Compound, Symmetry, System, Method, Remark, Result
HfGaAl, Imma, -, DFT (r2SCAN), -, electronic DOS in a window of about ±0.2 eV centered on the Fermi energy 0.268 states/eV per atom; orientationally averaged unscreened plasma frequency 2.155 eV; mean ρ_0 × λ over crystal directions 45.81 10⁻¹⁶ Ω m²
orthorhombic InB₂As₂Sb, Imm2, -, r2SCAN+rVV10, -, electronic DOS in a window of about ±0.2 eV centered on the Fermi energy 0.226 states/eV per atom
trigonal TiPb₂S₃Se₃, P3m1, cell parameters taken from Sn₂TiS₃Se₃, optPBE-vdW, -, electronic DOS in a window of about ±0.2 eV centered on the Fermi energy 0.346 states/eV per atom
orthorhombic NbTiZrN₃, Imm2, -, AM05, -, electronic DOS in a window of about ±0.2 eV centered on the Fermi energy 0.387 states/eV per atom
tetragonal Pt₅ZrAs, P4/mmm, -, hybrid DFT (HSE06), -, electronic DOS in a window of about ±0.2 eV centered on the Fermi energy 0.261 states/eV per atom
tetragonal PdMgSrGe₂, I4̄m2, +4.5% shear deformation between [100] and [001], hybrid DFT (HSE06), -, electronic DOS in a window of about ±0.2 eV centered on the Fermi energy 0.270 states/eV per atom; energy relative to the unstrained structure 7.152 meV atom⁻¹; shear stress σ_s 2.368 GPa
tetragonal Fe₄Cr, I4/mmm, -, SCAN, doubtful, electronic DOS in a window of about ±0.2 eV centered on the Fermi energy 0.641 states/eV per atom; spin polarisation near the Fermi level -35.40 %; highest spin moment of any atom 2.649 Bohr magnetons
cubic Laves phase Ir₂La, -, -, PBEsol+SOC, -, electronic DOS in a window of about ±0.2 eV centered on the Fermi energy 0.696 states/eV per atom